Computed values

- MoTiW2Te8 in P3m1, Ta on the W site (site 1 of 2), 1-in-6 replacement: r2SCAN+rVV10 mean density of states in a window of roughly ±0.4 eV centred on E_F 0.320 states/eV per atom
- AlWTi2 in P4/mmm: r2SCAN+SOC mean density of states in a window of roughly ±0.4 eV centred on E_F 0.614 states/eV per atom
- Pt3Te8 in R-3, neutral Te vacancy (2-fold site), 33-atom cell: optB88-vdW mean density of states in a window of roughly ±0.4 eV centred on E_F 0.504 states/eV per atom
- PdBaGeSi2 in I4mm: r2SCAN meta-GGA mean density of states in a window of roughly ±0.4 eV centred on E_F 0.333 states/eV per atom
- Ir5Ru7 in P3m1, Ni on the Ru site (site 3 of 7), 4.76% Ni-doped: r2SCAN+SOC mean density of states in a window of roughly ±0.4 eV centred on E_F 0.877 states/eV per atom
- Sn7Ge3Si4 in Cm, Al on the Sn site (site 3 of 7), 1-in-21 replacement: GGA-PBEsol mean density of states in a window of roughly ±0.4 eV centred on E_F 0.168 states/eV per atom
- Ta2Mo2SSe6I in Pm, close pair: HSE03 (remark: doubtful: the average over energy may be far from the value at the Fermi level itself, and can even change the other way) mean density of states in a window of roughly ±0.4 eV centred on E_F 0.307 states/eV per atom
- Cu3AsS4 in I-42m, Te substituting for Cu (site 1 of 2), 1 in 12: HSE06 hybrid DFT mean density of states in a window of roughly ±0.4 eV centred on E_F 0.267 states/eV per atom
- Cr2C in R-3m, P on the C site, 8.33% P-doped: GGA-PBEsol mean density of states in a window of roughly ±0.4 eV centred on E_F 0.884 states/eV per atom
- Nb6TaC2N5 in P-6m2, O on the N site (site 1 of 3), 20% O-doped: r2SCAN+D3(BJ)-ATM+SOC mean density of states in a window of roughly ±0.4 eV centred on E_F 0.240 states/eV per atom
- ScLa3Sr3Se8 in R-3m, neutral Sr vacancy defect, 30-atom supercell: GGA-PBEsol mean density of states in a window of roughly ±0.4 eV centred on E_F 0.274 states/eV per atom
- Mo2ZrHf3Ge4 in Amm2: r2SCAN meta-GGA mean density of states in a window of roughly ±0.4 eV centred on E_F 0.312 states/eV per atom, alloy formation enthalpy from the P4/mbm parent compounds Hf2MoGe2 and Zr2MoGe2 0.351 meV atom⁻¹
- Hf2Zr2Ir2CoNi in P-4m2: HSE12s mean density of states in a window of roughly ±0.4 eV centred on E_F 0.411 states/eV per atom, spin polarization near E_F 25.46 %, highest spin moment of any atom 1.989 μ_B
- TaTiMg in P4/nmm, Mo on the Ta site, 1-in-8 replacement: GGA-PBEsol mean density of states in a window of roughly ±0.4 eV centred on E_F 0.975 states/eV per atom
- SnGaAg14 in Amm2, neutral Ag vacancy defect (site 1 of 7), 32-atom supercell: HISS mean density of states in a window of roughly ±0.4 eV centred on E_F 0.249 states/eV per atom
- Cu2AuPd5 in I4/mmm: HSE06 hybrid DFT mean density of states in a window of roughly ±0.4 eV centred on E_F 0.551 states/eV per atom
- Sc6Ge2PS3 in P-1: DFT-LDA mean density of states in a window of roughly ±0.4 eV centred on E_F 0.274 states/eV per atom
- Pd6ScMg in P4/mmm: vdW-DF3-opt1 mean density of states in a window of roughly ±0.4 eV centred on E_F 0.826 states/eV per atom
- CuAu3Ba2As4 in C222, Ag on the Au site (5-fold site), 1-in-9 replacement: r2SCAN meta-GGA mean density of states in a window of roughly ±0.4 eV centred on E_F 0.355 states/eV per atom
- Cr2NbBa3O9 in P-3m1, neutral Ba vacancy defect (site 2 of 2), 30-atom supercell: GGA-PBEsol mean density of states in a window of roughly ±0.4 eV centred on E_F 0.423 states/eV per atom, spin polarization near E_F -6.77 %, total magnetic moment per cell 0.937 μ_B, highest spin moment of any atom 1.723 μ_B
- Ga3In5 in Fmmm: DFT-LDA mean density of states in a window of roughly ±0.4 eV centred on E_F 0.435 states/eV per atom
- Ni9TiSc2 in P4/mmm: r2SCAN meta-GGA mean density of states in a window of roughly ±0.4 eV centred on E_F 0.833 states/eV per atom
- FeB in Cmcm, Zr on the Fe site, 1-in-12 replacement: r2SCAN meta-GGA mean density of states in a window of roughly ±0.4 eV centred on E_F 0.475 states/eV per atom, spin polarization near E_F -29.70 %, total magnetic moment per cell 22.46 μ_B, highest spin moment of any atom 2.209 μ_B
- 211 MAX phase AlV2C, Ag on the Al site, 1-in-8 replacement: r2SCAN+SOC mean density of states in a window of roughly ±0.4 eV centred on E_F 0.572 states/eV per atom
- Al2La6NO in Fm-3m, Pb on the Al site, 1-in-8 replacement: r2SCAN+SOC mean density of states in a window of roughly ±0.4 eV centred on E_F 0.524 states/eV per atom
- CaYSe2 in P4/mmm: WC+SOC mean density of states in a window of roughly ±0.4 eV centred on E_F 0.322 states/eV per atom
- InYb3C in Pm-3m, Ge on the C site, 1-in-7 replacement: r2SCAN+rVV10 mean density of states in a window of roughly ±0.4 eV centred on E_F 5.657 states/eV per atom
- HfWTi3C5 in R3m: TM mean density of states in a window of roughly ±0.4 eV centred on E_F 0.244 states/eV per atom
- AuCa2Sr in P4/mmm, Li on the Au site, 1-in-8 replacement: GGA-PBEsol mean density of states in a window of roughly ±0.4 eV centred on E_F 0.915 states/eV per atom
- Zn4AgCa2Ge3 in P-4m2, neutral Zn on the Ca site, 30-atom supercell: DFT-LDA mean density of states in a window of roughly ±0.4 eV centred on E_F 0.264 states/eV per atom
- AgRhMg3 in Cmcm, neutral C in an interstitial position, 30-atom supercell: SCAN+rVV10 mean density of states in a window of roughly ±0.4 eV centred on E_F 0.378 states/eV per atom
- HfAu5Zn4 in P4/mmm, Ga substituting for Zn (site 1 of 2), 1 in 16: GGA-PBEsol mean density of states in a window of roughly ±0.4 eV centred on E_F 0.379 states/eV per atom